First-principles data

formula, system, functional, remark, result
"organosilicate glass (SiCOH) in porous form (methyl:Si = 2:3, cell formula Si27C18O45H54)", "reaction Si-O + H2O → Si-OH + H-O of one molecule with one Si-O bond, unreacted molecule beside one Si–O bond (1.61 Å, chosen for a low saddle-point energy), Si under attack 4-fold coordinated by O, leaving O 2-fold by Si at 148° to the bond", r2SCAN+rVV10, the glass is a bond-switching model, distance between the attacked Si and the leaving O 1.61 angstrom; Si–O_mol distance at the attacked Si 3.29 angstrom; distance of the transferred hydrogen atom from the molecule's oxygen atom 0.97 angstrom; r(leaving O···transferred H) 3.10 angstrom
ordinary-density a-SiO2 constructed with a bond-switching algorithm, "reaction Si-O + HF → Si-F + H-O of one molecule with one Si-O bond, at one 1.64 Å bond picked for a low product, with the attacked Si bonded to 4 O, and the leaving O to 2 Si at an angle of 143° to the bond, with the molecule beside it, before it reacts", r2SCAN+rVV10, the glass is a bond-switching model, distance between the attacked Si and the leaving O 1.64 angstrom; Si–F_mol distance at the attacked Si 4.18 angstrom; distance of the transferred hydrogen atom from the molecule's fluorine atom 0.94 angstrom; r(leaving O···transferred H) 4.30 angstrom